r2SCAN predicts that Ag2MnPbTe4 (space group I-42m, tetragonal) has a formation energy per atom of -0.23 eV per atom.

LDA gives Hf2MnRh (space group P4/mmm) (remark: doubtful: it includes the strain energy of another functional's geometry) a formation energy per atom of -0.58 eV per atom.

rMS-RPBEl gives LiCuGa2Se3S (space group P1, triclinic) (remark: doubtful: it includes the strain energy of another functional's geometry) a formation energy per atom of -0.65 eV per atom.

r2SCAN predicts that LiSnP (space group P63mc, hexagonal) has a formation energy per atom of -0.11 eV per atom.